Simulation summary

An O atom (bonded to 1 In and 3 Ga; 3.26 Å from the defect) at an O vacancy holding two H (charge +2; as one H on metal and a hydroxyl; the missing O was bonded to 2 Ga and 1 Zn; nearest metals Ga at 1.7 Å, Zn at 2.1 Å, Ga at 2.9 Å, Ga at 3.1 Å and Zn at 3.3 Å) in amorphous multicomponent oxide with In, Ga and Zn cations in a mole ratio of 1:2:1 was studied in HSE06 on r²SCAN geometries (remark: such values missed their lab check; a learned potential made the glass; includes a lasting rearrangement of the glass), where its ¹⁷O quadrupole coupling C_Q (eQV_zz/h) equals 3.71 MHz.
Within HSE06 on r²SCAN geometries, an O atom (bonded to 1 In and 2 Ga; 2.96 Å from the defect) at an O vacancy holding one H (charge -1; as H on metal; the missing O was bonded to 1 In and 3 Zn; nearest metals In at 1.6 Å, Zn at 2.0 Å, Zn at 2.0 Å, Zn at 2.2 Å and Zn at 3.1 Å) in amorphous multicomponent oxide with In, Ga and Zn cations in a mole ratio of 2:1:3 (remark: such values missed their lab check; a learned potential made the glass; it may ionize in a larger cell; metals trap two of the electrons, and in HSE06 such forms are almost never as stable as charge +1) is found to have a ¹⁷O quadrupole coupling C_Q (eQV_zz/h) of 4.58 MHz.
Within HSE06 on r²SCAN geometries, an O atom (bonded to 2 Ga and 2 Zn; 2.82 Å from the defect) at an O vacancy with one H 3.1 Å away (charge -1; as H on metal; the missing O was bonded to 1 Ga and 2 Zn; the metals nearest to the vacant site are Zn at 1.6 Å, Ga at 1.6 Å, Zn at 2.2 Å, Zn at 2.6 Å and In at 3.3 Å) in amorphous multicomponent oxide with In, Ga and Zn cations in a mole ratio of 2:1:1 (remark: such values missed their lab check; a learned potential made the glass; the structure isn't a minimum in HSE06; it may ionize in a larger cell; metals trap two of the electrons, and in HSE06 such forms are almost never as stable as charge +1) is found to have a ¹⁷O quadrupole coupling C_Q (eQV_zz/h) of 2.10 MHz.
An O atom (bonded to 2 Ga and 1 Zn; 2.73 Å from the defect) at interstitial H (charge +1; as a hydroxyl; nearest metals Zn at 2.4 Å, Ga at 2.4 Å, Zn at 2.4 Å, Ga at 2.6 Å and Zn at 3.0 Å) in amorphous Ga-Zn oxide (Ga:Zn = 1:1) was studied in HSE06 on r²SCAN geometries (remark: such values missed their lab check; a learned potential made the glass; the sign means little, as η is near 1), where its ¹⁷O quadrupole coupling C_Q (eQV_zz/h) equals 5.12 MHz.
Within DFT (r2SCAN), an O atom (bonded to 2 In and 1 Zn at 1.96 to 2.15 Å) in amorphous In-Ga-Zn oxide (In:Ga:Zn = 2:3:1) (defect-free, quenched sample 3) (remark: such values missed their lab check; a learned potential made the glass; the sign means little, as η is near 1) is found to have a ¹⁷O quadrupole coupling C_Q (eQV_zz/h) of 2.84 MHz and an EFG asymmetry parameter η of 0.90.
An O atom (bonded to 2 In and 1 Zn; to 3 In and 1 Zn without the defect; 3.93 Å from the defect) at interstitial H (charge -1; as a hydroxyl; nearest metals In at 2.4 Å, In at 2.6 Å, Zn at 2.7 Å, Zn at 2.7 Å and In at 2.8 Å) in amorphous In-Zn oxide (In:Zn = 2:1) was studied in HSE06 on r²SCAN geometries (remark: such values missed their lab check; a learned potential made the glass; it may ionize in a larger cell; metals trap two of the electrons, and in HSE06 such forms are almost never as stable as charge +1; the sign means little, as η is near 1), where its ¹⁷O quadrupole coupling C_Q (eQV_zz/h) equals 1.27 MHz.
Within DFT (r2SCAN), an O atom (bonded to 4 In; 3.43 Å from the defect) at an O vacancy with one H 3.4 Å away (charge -1; as H on metal; the missing O was bonded to 3 In and 1 Zn; the metals nearest to the vacant site are In at 1.7 Å, In at 2.0 Å, In at 2.4 Å, In at 2.5 Å and Zn at 3.7 Å) in amorphous In-Zn oxide (In:Zn = 5:1) (remark: such values missed their lab check; a learned potential made the glass; the structure isn't a minimum in HSE06; it may ionize in a larger cell; metals trap two of the electrons, and in HSE06 such forms are almost never as stable as charge +1) is found to have a ¹⁷O quadrupole coupling C_Q (eQV_zz/h) of 0.88 MHz and an EFG asymmetry parameter η of 0.87.
Within HSE06 on r²SCAN geometries, an O atom (bonded to 3 In and 1 Zn at 2.11 to 2.22 Å) in amorphous In-Ga-Zn oxide (In:Ga:Zn = 3:2:1) (defect-free, quenched sample 6) (remark: such values missed their lab check; a learned potential made the glass; the sign means little, as η is near 1) is found to have a ¹⁷O quadrupole coupling C_Q (eQV_zz/h) of -3.56 MHz.
An O atom (bonded to 3 Ga at 1.86 to 1.94 Å) in amorphous multicomponent oxide with In, Ga and Zn cations in a mole ratio of 1:4:1 (melt-quench model no. 8, without defects) was studied in HSE06 on r²SCAN geometries (remark: such values missed their lab check; a learned potential made the glass), where its ¹⁷O quadrupole coupling C_Q (eQV_zz/h) equals 5.52 MHz.
Within LAK on r²SCAN geometries, an O atom (bonded to 3 Ga and 1 Zn; 3.09 Å from the defect) at interstitial H (charge -1; as a hydroxyl; nearest metals Ga at 2.4 Å, Ga at 2.6 Å, Ga at 2.8 Å, Ga at 2.9 Å and Ga at 3.1 Å) in amorphous oxide of Ga and Zn in the atomic ratio 2:1 (remark: such values missed their lab check; a learned potential made the glass; metals trap two of the electrons) is found to have a ¹⁷O quadrupole coupling C_Q (eQV_zz/h) of 3.60 MHz.
An O atom (bonded to 3 In; to 4 In without the defect; 3.11 Å from the defect) at an O vacancy (charge 0; the missing O was bonded to 3 In and 1 Ga; nearest metals Ga at 1.7 Å, In at 1.9 Å, In at 2.4 Å, In at 2.9 Å and In at 3.5 Å) in amorphous multicomponent oxide with In, Ga and Zn cations in a mole ratio of 10:1:1 was studied in DFT (r2SCAN) (remark: such values missed their lab check; a learned potential made the glass), where its ¹⁷O quadrupole coupling C_Q (eQV_zz/h) equals 3.30 MHz and its EFG asymmetry parameter η equals 0.86.
Within LAK on r²SCAN geometries, an O atom (bonded to 2 In, 1 Ga and 1 Zn; 2.91 Å from the defect) at an O vacancy (charge 0; the missing O was bonded to 1 Ga and 3 Zn; nearest metals Ga at 1.4 Å, Zn at 1.7 Å, Zn at 1.7 Å, Zn at 2.3 Å and Zn at 3.3 Å) in amorphous multicomponent oxide with In, Ga and Zn cations in a mole ratio of 1:1:2 (remark: such values missed their lab check; a learned potential made the glass) is found to have a ¹⁷O quadrupole coupling C_Q (eQV_zz/h) of 2.25 MHz.
An O atom (bonded to 3 Ga at 1.83 to 1.89 Å) (the lower in coupling of 2 such) in amorphous oxide of Ga and Zn in the atomic ratio 5:1 (melt-quench model no. 8, without defects) was studied in HSE06 on r²SCAN geometries (remark: such values missed their lab check; a learned potential made the glass), where its ¹⁷O quadrupole coupling C_Q (eQV_zz/h) equals 6.33 MHz.
Within LAK on r²SCAN geometries, an O atom (bonded to 2 In and 2 Zn; 3.07 Å from the defect) at an O vacancy holding one H (charge +1; as H on metal; the missing O was bonded to 3 In and 1 Zn; nearest metals Zn at 1.9 Å, In at 2.1 Å, In at 2.2 Å, In at 2.8 Å and Zn at 3.0 Å) in amorphous multicomponent oxide with In, Ga and Zn cations in a mole ratio of 5:1:3 (remark: such values missed their lab check; a learned potential made the glass) is found to have a ¹⁷O quadrupole coupling C_Q (eQV_zz/h) of 1.74 MHz.
Within HSE06 on r²SCAN geometries, an O atom (bonded to 2 In and 1 Ga at 1.87 to 2.14 Å) (the lower in coupling of 2 such) in amorphous In-Ga oxide (In:Ga = 2:1) (defect-free, quenched sample 8) (remark: such values missed their lab check; a learned potential made the glass) is found to have a ¹⁷O quadrupole coupling C_Q (eQV_zz/h) of 3.47 MHz.
Within LAK on r²SCAN geometries, an O atom (bonded to 2 In and 1 Ga; 3.26 Å from the defect) at an O vacancy holding one H (charge +1; as H on metal; the missing O was bonded to 1 In and 2 Ga; nearest metals Ga at 1.9 Å, In at 2.3 Å, Ga at 2.5 Å, Ga at 2.8 Å and Ga at 3.5 Å) in amorphous oxide of In and Ga in the atomic ratio 1:2 (remark: such values missed their lab check; a learned potential made the glass; the sign means little, as η is near 1) is found to have a ¹⁷O quadrupole coupling C_Q (eQV_zz/h) of 3.70 MHz.